DFT results

rhombohedral Ti4Co7Ge3Si3 (#160), copper at the cobalt position (CuCo) (12-fold site), 1 in 14
functional: PET-OMat-S (machine-learned potential)
substitution energy E_sub: 0.7 eV

orthorhombic CaCuSn (#62), arsenic at the tin position (AsSn), 1 in 8
functional: PBEsol
substitution energy E_sub: -0.6 eV

orthorhombic Au8Ag3Al2 (#65), silicon at the aluminum position (SiAl), 1 in 4
functional: r2SCAN
substitution energy E_sub: 1.1 eV

tetragonal TiFe2Al5 (#139), cadmium at the aluminum position (CdAl) (13-fold site), 1 in 20
functional: PBEsol
substitution energy E_sub: 1.5 eV

cubic ScMnFe4 (#216), ruthenium at the iron position (RuFe), 1 in 16
functional: HSE06
substitution energy E_sub: -0.7 eV

Cu (Fm-3m), Cd substituting for Cu, 1 in 27
functional: r2SCAN
remark: doubtful
substitution energy E_sub: 0.5 eV

tetragonal AgInGeS4 (#82), selenium at the sulfur position (SeS), 1 in 20
functional: r2SCAN
substitution energy E_sub: 0.2 eV

tetragonal YRh4B4 (#137), sulfur at the boron position (SB), 1 in 16
functional: r2SCAN
substitution energy E_sub: 0.8 eV

tetragonal Mg2TiIr5B2 (#127), nitrogen at the boron position (NB), 1 in 8
functional: HSE06
substitution energy E_sub: 4.0 eV

CaAgCu4 (F-43m), Hf substituting for Ca, 1 in 4
functional: PBEsol
substitution energy E_sub: -0.2 eV

Nb2CSe2, nitrogen at the carbon position (NC) in a sheet, 1 in 9
functional: PBEsol
substitution energy E_sub: -1.1 eV

In2Al2NP3 (Pmm2), As substituting for P (site 1 of 2), 1 in 12
functional: r2SCAN
substitution energy E_sub: 0.3 eV